Computed values

[HSE06] Ag2CdSiSe3Te in Cm, biaxially strained by +3% in the (100) plane, cell otherwise fixed: theoretical direct gap Eg,dir = 1.177 eV, elastic strain energy = 15.06 meV atom⁻¹, ⟨σ∥⟩ (tension positive) = 2.759 GPa